rhombohedral Sb3Se2 [R-3m, no. 166], -2.4% biaxial strain in the (0001) plane
functional: SevenNet-l3i5 (machine-learned potential)
lowest optical-branch frequency at the BZ center (negative for an imaginary mode): 19.72 cm-1

rhombohedral SrMgSe2 [R-3m, no. 166]
functional: vdW-DF3-opt1
lowest optical-branch frequency at the BZ center (negative for an imaginary mode): 117.4 cm-1

rhombohedral SiP [R-3m, no. 166], at 1.5 GPa
functional: r2SCAN+D3(BJ)
lowest optical-branch frequency at the BZ center (negative for an imaginary mode): 116.5 cm-1

MgAg2SnTe4 [I-4], +1.2% uniaxial strain along [100]
functional: PBEsol
lowest optical-branch frequency at the BZ center (negative for an imaginary mode): 27.77 cm-1

BaIr2As2 [I4/mmm]
functional: rev-vdW-DF2
lowest optical-branch frequency at the BZ center (negative for an imaginary mode): 77.49 cm-1

P2Te5 [C2/m]
functional: r2SCAN+D3(BJ)
lowest optical-branch frequency at the BZ center (negative for an imaginary mode): 46.80 cm-1

tetragonal ZrCu2Pb2 [I4/mmm, no. 139], on the lattice of ZrCu2Ge2
functional: HSE06
lowest optical-branch frequency at the BZ center (negative for an imaginary mode): -61.02 cm-1

La4CuIn3 [Pmm2], +0.5% uniaxial strain along [010]
functional: r2SCAN
lowest optical-branch frequency at the BZ center (negative for an imaginary mode): 24.43 cm-1